First-principles data

| Compound | Symmetry | Theory | Formation enthalpy [eV per atom] |
|---|---|---|---|
| ordered Mg0.25Zn0.75SiN2 | P1, no. 1 | PBEsol | -0.99 |